Simulation summary

crystal & case & method & saddle-point distance R(Sn···O) of the bond formed in the reaction [angstrom] & saddle-point distance R(H···O) of the bond formed in the reaction [angstrom] & saddle-point distance R(H···N) of the bond formed in the reaction [angstrom] & transition-state O-H bond length, shorter of the two bonds broken [angstrom] & transition-state O-H bond length, longer of the two bonds broken [angstrom] & saddle-point distance R(Sn···N) of the bond broken in the reaction [angstrom] \\
\hline
(101) face of α-cristobalite (SiO2) bearing 4.9 single silanols (≡Si–OH) per square nanometre & reaction O-Sn(NMe2)2(OH)* + H2O → O-Sn(NMe2)(OH)2* + HNMe2 (co-reactant's ligand exchange; following O-H* + Sn(NMe2)4 → O-Sn(NMe2)3* + HNMe2 and then O-Sn(NMe2)3* + H2O → O-Sn(NMe2)2(OH)* + HNMe2; the grafted Sn is bonded to one O of the surface), 1.63 nm² cell & r2SCAN+rVV10 & 2.21 & 1.70 & 1.41 & 1.00 & 1.13 & 2.13 \\